LC-ωPBE-D3(BJ)/SMD//B3LYP-D4 gives the Si–O bond-breaking step in the wet etching of SiO₂ (modeled by the Si(OSiH₃)(OH)₂-OSiH₃ cluster) by aqueous HF with acetic acid (1 M pre-complexed etchant, +3 explicit H2O, associative route) (remark: this method missed its lab check) a Gibbs energy barrier at 25 °C (largest rise from the reactants or any minimum reached first) of 58.1 kJ/mol and a log10 of the Eyring rate per bond in s⁻¹ (25 °C, 1 mol/L of preassociated etchant) of 2.6.

LC-ωPBE-D3(BJ)/SMD//B3LYP-D4 gives the aqueous cleavage of the Si-O bond of SiF2-O in the ring SiF2O(SiH2O)2 (a cluster model of strained SiO2) by acid hydrolysis with H3O⁺ (extra explicit waters: 3, etchant: 1 M, mechanism: associative) (remark: this method missed its lab check; probably too high, as the hydronium must stay beside the bond) a Gibbs energy barrier at 25 °C (largest rise from the reactants or any minimum reached first) of 75.4 kJ/mol and a log10 of the Eyring rate per bond in s⁻¹ (25 °C, 1 mol/L of etchant) of -0.4.

DLPNO-CCSD(T)/CBS//B3LYP-D4 plus ωB97M-V/SMD solvation gives the aqueous cleavage of the Si-C bond of Si(OH)3-CH2SiH3 (a cluster model of SiC or SiCO) by HF2⁻ (2 further explicit waters, etchant at 1 mol/L, an alternative to the lowest path found, dissociative path) (remark: this method missed its lab check) a Gibbs energy barrier at 25 °C (largest rise from the reactants or any minimum reached first) of 185.2 kJ/mol.

r²SCAN-D4/SMD//B3LYP-D4 gives the aqueous cleavage of the Ge-H bond of Ge(SiH3)2F-H (a cluster model of SiGe) by HF2⁻ (3 further explicit waters, etchant at 1 mol/L, an alternative to the lowest path found, associative path) (remark: this method missed its lab check; rough, as a constrained structure stands in for a saddle; ωB97M-V's barriers for Ge and SiGe are far above those from measured etch rates) a Gibbs energy barrier at 25 °C (largest rise from the reactants or any minimum reached first) of 101.8 kJ/mol.

DLPNO-CCSD(T)/CBS//B3LYP-D4 plus ωB97M-V/SMD solvation gives the aqueous-phase breaking of the Ge-Cl bond of Ge(OH)₃-Cl by the F⁻ ion (extra explicit waters: 3, etchant: 1 M, mechanism: associative) (remark: this method missed its lab check) a Gibbs energy barrier at 25 °C (largest rise from the reactants or any minimum reached first) of 28.7 kJ/mol and a log10 of the Eyring rate per bond in s⁻¹ (25 °C, 1 mol/L of etchant) of 7.8.

r²SCAN-D4/SMD//B3LYP-D4 predicts that the aqueous cleavage of the Ga-P bond of Ga(OH)2(H2O)-PH2 (a cluster model of GaP) by OH⁻ (2 further explicit waters, etchant at 1 mol/L, an alternative to the lowest path found, hydrolysis) (remark: this method missed its lab check; the metal has fewer neighbors than in many solids, so may react far more easily than its film; the metal may hold too few waters; ωB97M-V's barriers on metals are below measured ones) has a Gibbs energy barrier at 25 °C (largest rise from the reactants or any minimum reached first) of 94.7 kJ/mol.

LC-ωPBE-D3(BJ)/SMD//B3LYP-D4 gives Si–C bond cleavage in the SiC or SiCO cluster model Si(CH₂SiH₃)(OH)₂-CH₂SiH₃ by HF₂⁻ in aqueous solution (extra explicit waters: 3, etchant: 1 M, mechanism: associative) (remark: this method missed its lab check) a Gibbs energy barrier at 25 °C (largest rise from the reactants or any minimum reached first) of 167.9 kJ/mol and a log10 of the Eyring rate per bond in s⁻¹ (25 °C, 1 mol/L of etchant) of -16.6.

DLPNO-CCSD(T)/CBS//B3LYP-D4 plus ωB97M-V/SMD solvation predicts that Si(OSiH₃)₂F–OSiH₃ + H₃O⁺(aq) (Si–O acid hydrolysis, SiO₂ cluster model) (extra explicit waters: 3, etchant: 1 M, mechanism: associative) (remark: this method missed its lab check; probably too high, as the hydronium must stay beside the bond) has a Gibbs energy barrier at 25 °C (largest rise from the reactants or any minimum reached first) of 113.1 kJ/mol and a log10 of the Eyring rate per bond in s⁻¹ (25 °C, 1 mol/L of etchant) of -7.0.

PBE0-D3(BJ)/SMD//B3LYP-D4 gives the aqueous cleavage of the Si-O bond of SiF3-OPO(OH)2 (a cluster model of phosphosilicate glass) by HF (3 further explicit waters, etchant at 1 mol/L, associative path) (remark: this method missed its lab check) a Gibbs energy barrier at 25 °C (largest rise from the reactants or any minimum reached first) of 38.9 kJ/mol and a log10 of the Eyring rate per bond in s⁻¹ (25 °C, 1 mol/L of etchant) of 6.0.

r²SCAN-D4/SMD//B3LYP-D4 gives the aqueous-phase attack of the HF₂⁻ ion that cleaves the Si–N bond of Si(NH₂)₂(OH)-NH₂ (a cluster representing silicon nitride) (extra explicit waters: 3, etchant: 1 M, mechanism: associative) (remark: this method missed its lab check; ωB97M-V's Si-N barriers are far below those from measured etch rates) a Gibbs energy barrier at 25 °C (largest rise from the reactants or any minimum reached first) of 28.9 kJ/mol and a log10 of the Eyring rate per bond in s⁻¹ (25 °C, 1 mol/L of etchant) of 7.7.

ωB97M-V/SMD//B3LYP-D4 predicts that the wet-etch step in which aqueous H₃O⁺ hydrolyzes the Si-C bond of a Si(OH)₃-CH₂SiH₃ cluster representing SiC or SiCO (microsolvated by 3 additional H2O, c(etchant) = 1 mol/L, dissociative path) (remark: this method missed its lab check; probably too high, as the hydronium must stay beside the bond) has a Gibbs energy barrier at 25 °C (largest rise from the reactants or any minimum reached first) of 164.3 kJ/mol, a log10 of the Eyring rate per bond in s⁻¹ (25 °C, 1 mol/L of etchant) of -16.0 and a log10 of the second-order Eyring rate constant per bond in L mol⁻¹ s⁻¹ (25 °C, dilute limit) of -16.0.

LC-ωPBE-D3(BJ)/SMD//B3LYP-D4 predicts that the aqueous cleavage of the Si-H bond of Si(SiH3)(NH2)(OH)-H (a cluster model of silicon with nitrogen) by F⁻ (3 further explicit waters, etchant at 1 mol/L, an alternative to the lowest path found, associative path) (remark: this method missed its lab check) has a Gibbs energy barrier at 25 °C (largest rise from the reactants or any minimum reached first) of 94.9 kJ/mol.

LC-ωPBE-D3(BJ)/SMD//B3LYP-D4 gives the aqueous-phase scission of the Si-O linkage by HCl in the Si(OSiH₃)₂(CH₃)-OSiH₃ cluster representing a low-κ SiCOH dielectric (direct mechanism with no adduct intermediate, 3 additional explicit waters, preformed etchant complex at 1 mol/L) (remark: this method missed its lab check) a Gibbs energy barrier at 25 °C (largest rise from the reactants or any minimum reached first) of 90.2 kJ/mol and a log10 of the Eyring rate per bond in s⁻¹ (25 °C, 1 mol/L of preassociated etchant) of -3.0.

ωB97M-V/SMD//B3LYP-D4 gives the aqueous cleavage of the Ge-Si bond of Ge(SiH3)(OH)2-SiH3 (a cluster model of SiGe) by HF with acetic acid (3 further explicit waters, etchant at 1 mol/L, its parts already together, an alternative to the lowest path found, associative path) (remark: this method missed its lab check; rough, as a constrained structure stands in for a saddle; ωB97M-V's barriers for Ge and SiGe are far above those from measured etch rates) a Gibbs energy barrier at 25 °C (largest rise from the reactants or any minimum reached first) of 146.4 kJ/mol.

ωB97M-V/C-PCM//B3LYP-D4 gives Ge-Ge bond cleavage in GeH(GeH₃)(OH)-GeH₃ (a cluster model of germanium) by OH⁻ in aqueous solution (plus 3 explicit H2O, etchant conc. 1 M, proceeding directly with no adduct on a path other than the lowest found) (remark: this method missed its lab check; ωB97M-V's barriers for Ge and SiGe are far above those from measured etch rates) a Gibbs energy barrier at 25 °C (largest rise from the reactants or any minimum reached first) of 70.1 kJ/mol.

DLPNO-CCSD(T)/CBS//B3LYP-D4 plus ωB97M-V/SMD solvation gives the aqueous cleavage of the Si-H bond of SiH2(SiH3)-H (a cluster model of silicon) by F⁻ (3 further explicit waters, etchant at 1 mol/L, associative path) (remark: this method missed its lab check) a Gibbs energy barrier at 25 °C (largest rise from the reactants or any minimum reached first) of 122.9 kJ/mol and a log10 of the Eyring rate per bond in s⁻¹ (25 °C, 1 mol/L of etchant) of -8.7.

ωB97M-V/C-PCM//B3LYP-D4 gives the cleavage of the Si–O bond by aqueous OH⁻ in the Si(OSiH₃)₃-OSiH₃ cluster model of SiO₂ (extra explicit waters: 3, etchant: 1 M, mechanism: associative) (remark: this method missed its lab check) a Gibbs energy barrier at 25 °C (largest rise from the reactants or any minimum reached first) of 53.9 kJ/mol and a log10 of the Eyring rate per bond in s⁻¹ (25 °C, 1 mol/L of etchant) of 3.3.

r²SCAN-D4/SMD//B3LYP-D4 predicts that HF₂⁻ attack on SiHF₂-H in water leading to Si–H cleavage (extra explicit waters: 3, etchant: 1 M, mechanism: associative) (remark: this method missed its lab check) has a Gibbs energy barrier at 25 °C (largest rise from the reactants or any minimum reached first) of 28.2 kJ/mol and a log10 of the Eyring rate per bond in s⁻¹ (25 °C, 1 mol/L of etchant) of 7.8.

ωB97M-V/SMD//B3LYP-D4 predicts that water attack facilitated by NH₃(aq) on the SiN_x model cluster Si(OH)₃-N(SiH₃)₂ with rupture of the Si–N bond (extra explicit waters: 3, etchant: 1 M, mechanism: associative) (remark: this method missed its lab check; ωB97M-V's Si-N barriers are far below those from measured etch rates) has a Gibbs energy barrier at 25 °C (largest rise from the reactants or any minimum reached first) of 75.0 kJ/mol, a log10 of the Eyring rate per bond in s⁻¹ (25 °C, 1 mol/L of etchant) of -0.3 and a log10 of the second-order Eyring rate constant per bond in L mol⁻¹ s⁻¹ (25 °C, dilute limit) of -0.3.

LC-ωPBE-D3(BJ)/SMD//B3LYP-D4 gives the aqueous cleavage of the B-O bond of B(OH)2-OPO(OH)2 (a cluster model of borophosphosilicate glass) by OH⁻ (extra explicit waters: 3, etchant: 1 M, mechanism: associative) (remark: this method missed its lab check) a Gibbs energy barrier at 25 °C (largest rise from the reactants or any minimum reached first) of 27.3 kJ/mol and a log10 of the Eyring rate per bond in s⁻¹ (25 °C, 1 mol/L of etchant) of 8.0.

ωB97M-V/SMD//B3LYP-D4 predicts that the aqueous cleavage of the Si-N bond of Si(NH2)2-NH in the ring Si(NH2)2NH(SiH2NH)2 (a cluster model of silicon nitride) by acid hydrolysis with H3O⁺ (3 further explicit waters, etchant at 1 mol/L, associative path) (remark: this method missed its lab check; probably overstates the barrier, as another protonated group would leave first; another path, with a much lower barrier, may be taken instead; ωB97M-V's Si-N barriers are far below those from measured etch rates) has a Gibbs energy barrier at 25 °C (largest rise from the reactants or any minimum reached first) of 68.9 kJ/mol and a log10 of the Eyring rate per bond in s⁻¹ (25 °C, 1 mol/L of etchant) of 0.7.

r²SCAN-D4/SMD//B3LYP-D4 predicts that the SiON wet-etch step in which OH⁻ cleaves the Si-N bond of the model cluster Si(OSiH₃)₂(OH)-NHSiH₃ in water (extra explicit waters: 3, etchant: 1 M, mechanism: associative) (remark: this method missed its lab check; ωB97M-V's Si-N barriers are far below those from measured etch rates) has a Gibbs energy barrier at 25 °C (largest rise from the reactants or any minimum reached first) of 44.2 kJ/mol and a log10 of the Eyring rate per bond in s⁻¹ (25 °C, 1 mol/L of etchant) of 5.1.

LC-ωPBE-D3(BJ)/SMD//B3LYP-D4 predicts that F⁻-induced scission of the Ge-H bond of GeH(GeH₃)₂-H (a Ge model cluster) in water (direct mechanism with no adduct intermediate, 6 additional explicit waters, etchant concentration 1 mol/L) (remark: this method missed its lab check; ωB97M-V's barriers for Ge and SiGe are far above those from measured etch rates) has a Gibbs energy barrier at 25 °C (largest rise from the reactants or any minimum reached first) of 163.5 kJ/mol and a log10 of the Eyring rate per bond in s⁻¹ (25 °C, 1 mol/L of etchant) of -15.8.

r²SCAN-D4/SMD//B3LYP-D4 predicts that aqueous-phase Si–O bond rupture by HF₂⁻ in a strained SiO₂ model (Si(OH)₂-O unit of the Si(OH)₂O(SiH₂O) ring) (extra explicit waters: 3, etchant: 1 M, mechanism: associative) (remark: this method missed its lab check) has a Gibbs energy barrier at 25 °C (largest rise from the reactants or any minimum reached first) of 12.0 kJ/mol and a log10 of the Eyring rate per bond in s⁻¹ (25 °C, 1 mol/L of etchant) of 10.7.

ωB97M-V/C-PCM//B3LYP-D4 predicts that the hydrolysis of the Si–O bond of Si(OCH₂CH₃)₃-OCH₂CH₃ in aqueous solution (3 additional explicit water molecules, pure water, direct pathway without an adduct, not the lowest path found) (remark: this method missed its lab check) has a Gibbs energy barrier at 25 °C (largest rise from the reactants or any minimum reached first) of 111.3 kJ/mol.

PBE0-D3(BJ)/SMD//B3LYP-D4 gives H₃PO₄-mediated Si–N bond hydrolysis in Si(CH₂SiH₃)(OH)₂–NHSiH₃ (SiCN cluster model) in water (extra explicit waters: 3, etchant: 1 M, mechanism: associative) (remark: this method missed its lab check; ωB97M-V's Si-N barriers are far below those from measured etch rates) a Gibbs energy barrier at 25 °C (largest rise from the reactants or any minimum reached first) of 43.8 kJ/mol and a log10 of the Eyring rate per bond in s⁻¹ (25 °C, 1 mol/L of etchant) of 5.1.

DLPNO-CCSD(T)/CBS//B3LYP-D4 plus ωB97M-V/SMD solvation gives Si-Sn bond breaking by F⁻(aq) in SiGeSn modeled as a SiF₃-SnH₃ cluster (extra explicit waters: 3, etchant: 1 M, mechanism: associative) (remark: this method missed its lab check; rough, as its top isn't a saddle) a Gibbs energy barrier at 25 °C (largest rise from the reactants or any minimum reached first) of 30.9 kJ/mol and a log10 of the Eyring rate per bond in s⁻¹ (25 °C, 1 mol/L of etchant) of 7.4.

LC-ωPBE-D3(BJ)/SMD//B3LYP-D4 predicts that the aqueous cleavage of the B-N bond of B(OH)2-NHB(NH2)2 (a cluster model of boron nitride) by water (3 additional explicit water molecules, pure water, associative mechanism) (remark: this method missed its lab check) has a Gibbs energy barrier at 25 °C (largest rise from the reactants or any minimum reached first) of 81.9 kJ/mol and a log10 of the Eyring rate per bond in s⁻¹ (25 °C, in pure water) of -1.5.

LC-ωPBE-D3(BJ)/SMD//B3LYP-D4 predicts that the nucleophilic cleavage by F⁻ of the Si–N bond in the Si(OH)₃-NHSiH₃ cluster model of Si3N4 in aqueous media (1 further explicit water, etchant at 1 mol/L, associative path) (remark: this method missed its lab check; with so few waters the separated reactants lie too high, so the etchant seems too reactive; ωB97M-V's Si-N barriers are far below those from measured etch rates) has a Gibbs energy barrier at 25 °C (largest rise from the reactants or any minimum reached first) of 50.0 kJ/mol and a log10 of the Eyring rate per bond in s⁻¹ (25 °C, 1 mol/L of etchant) of 4.0.

PBE0-D3(BJ)/SMD//B3LYP-D4 gives the aqueous cleavage of the Si-O bond of Si(OSiH3)(OH)2-OSiH3 (a cluster model of SiO2) by water (helped by HF) (3 further explicit waters, etchant at 1 mol/L, associative path) (remark: this method missed its lab check) a Gibbs energy barrier at 25 °C (largest rise from the reactants or any minimum reached first) of 88.7 kJ/mol and a log10 of the Eyring rate per bond in s⁻¹ (25 °C, 1 mol/L of etchant) of -2.8.

LC-ωPBE-D3(BJ)/SMD//B3LYP-D4 predicts that the aqueous cleavage of the Ge-Ge bond of GeH3-GeH3 (a cluster model of germanium) by water (3 additional explicit water molecules, pure water, direct pathway without an adduct, not the lowest path found) (remark: this method missed its lab check; ωB97M-V's barriers for Ge and SiGe are far above those from measured etch rates) has a Gibbs energy barrier at 25 °C (largest rise from the reactants or any minimum reached first) of 178.9 kJ/mol.

r²SCAN-D4/SMD//B3LYP-D4 gives Si–C bond cleavage in the SiC or SiCO cluster model Si(OH)₃-CH₂SiH₃ by OH⁻ in aqueous solution (extra explicit waters: 4, etchant: 1 M, mechanism: associative) (remark: this method missed its lab check; B3LYP-D4 and ωB97M-V disagree, so the saddle may be misplaced) a Gibbs energy barrier at 25 °C (largest rise from the reactants or any minimum reached first) of 107.0 kJ/mol and a log10 of the Eyring rate per bond in s⁻¹ (25 °C, 1 mol/L of etchant) of -6.0.